Calculated properties

tetragonal MnAu₂ (I4/mmm) | PET-OMat-S (machine-learned potential) | lowest optical-branch frequency at the BZ center (negative for an imaginary mode) 101.2 1/cm
orthorhombic ordered GaAs₀.₅Sb₀.₅ (Pmn2₁) | PBEsol | lowest optical-branch frequency at the BZ center (negative for an imaginary mode) 50.04 1/cm | κl,avg (300 K) 16.92 W m⁻¹ K⁻¹ | mean κ_lat of the monoisotopic crystal at T = 300 K 17.17 W m⁻¹ K⁻¹
MnFe2Al (Fm-3m) | HSE06 (remark: not the ground state; doubtful) | lowest optical-branch frequency at the BZ center (negative for an imaginary mode) -344.4 1/cm
rhombohedral ordered Cd₀.₅Hg₀.₂₅Zn₀.₂₅S (R3m), +2% [11̄00] uniaxial strain | Stillinger-Weber (force field) | lowest optical-branch frequency at the BZ center (negative for an imaginary mode) 47.79 1/cm
tetragonal IrCu₈ (I4/mmm), -0.75% [110] uniaxial strain | PET-MAD-S 1.6 (machine-learned potential) | lowest optical-branch frequency at the BZ center (negative for an imaginary mode) 119.0 1/cm
monoclinic TiReSn₂S₈ (C2/m) | r²SCAN | lowest optical-branch frequency at the BZ center (negative for an imaginary mode) -35.35 1/cm
ZrZnGa (F-43m) | PET-OMat-S (machine-learned potential) | lowest optical-branch frequency at the BZ center (negative for an imaginary mode) 165.5 1/cm
tetragonal Ta₄N₃ (I4/mmm), +2.4% [001] uniaxial strain | HSE06 | lowest optical-branch frequency at the BZ center (negative for an imaginary mode) 35.87 1/cm
tetragonal Au₂AgZn (P4/mmm) | r²SCAN | lowest optical-branch frequency at the BZ center (negative for an imaginary mode) 61.10 1/cm
tetragonal gallium(III) phosphide (I4/m), 1 GPa | PET-MAD-S 1.6 (machine-learned potential) | lowest optical-branch frequency at the BZ center (negative for an imaginary mode) 18.57 1/cm
rhombohedral NiAuAl₂ (R3m) | vdW-DF2 | lowest optical-branch frequency at the BZ center (negative for an imaginary mode) 62.34 1/cm
Hg2SiGePAs3 (P1) | r²SCAN | lowest optical-branch frequency at the BZ center (negative for an imaginary mode) 29.45 1/cm